Calculated properties

Within DD-PBE0 on HSE06 geometries, a nickel-on-titanium substitution (NiTi) in anatase TiO2 (I4_1/amd) (charge +2, spin 1, about C2 symmetry, nucleus: Ti with 6 O at 1.81 to 2.16 Å, 2.16 Å from the atom with the most spin, mean of 2 alike) (remark: not checked against measurements; a lower, rearranged state exists) is found to have a ⁴⁷Ti quadrupolar coupling constant of 30.6 MHz. Within PBEsol on HSE06 geometries, a titanium-on-hafnium substitution next to a carbon-on-oxygen substitution (TiHf–CO) in HfZrO4 (Pc) (polar orthorhombic phase, Hf and Zr in alternate (001) planes, charge -1, spin 1/2, on the O site with 2 Hf and 1 Zr at a mean 2.11 Å, about C1 symmetry, nucleus: Ti with 1 C at 1.90 Å and 6 O at 2.06 to 2.42 Å, part of the defect, 1.9 Å from the atom with the most spin) (remark: not checked against measurements; this charge is never the stable one) is found to have a ⁴⁷Ti quadrupolar coupling constant of -51.4 MHz. Within HSE, Tc on Ti's site in tetragonal SrTiO3 (I4/mcm) (charge +1, spin 1, about C1 symmetry, nucleus: Ti with 6 O at 1.89 to 2.01 Å, 3.91 Å from the atom with the most spin) (remark: not checked against measurements; some of the distortion may be the host's own) is found to have a ⁴⁷Ti quadrupolar coupling constant of -4.20 MHz and a quadrupole asymmetry parameter of 0.26. Within DD-PBE0 on HSE06 geometries, the nitrogen interstitial next to a titanium-on-silicon substitution (N_i–Ti_Si) in 4H-SiC (P6_3mc) (4H polytype, charge +2, spin 1/2, on the quasi-cubic site of Si, about Cs symmetry, nucleus: Ti with 5 C at 1.96 to 2.79 Å, 1 N at 2.15 Å and 2 Si at 2.64 Å, part of the defect, 2.15 Å from the atom with the most spin) (remark: not checked against measurements) is found to have a ⁴⁷Ti quadrupolar coupling constant of 58.3 MHz. A titanium-on-hafnium substitution next to a fluorine-on-oxygen substitution (TiHf–FO) in HfO2 (Pca2_1) (charge +2, spin 1/2, on the O site with 3 Hf at a mean 2.10 Å, about C1 symmetry, nucleus: Ti with 6 O at 1.88 to 2.10 Å and 1 F at 2.47 Å, part of the defect, 2.1 Å from the atom with the most spin) was studied in DD-PBE0 on HSE06 geometries (remark: not checked against measurements; the electron may be partly the host's own), where its ⁴⁷Ti quadrupolar coupling constant equals 45.7 MHz.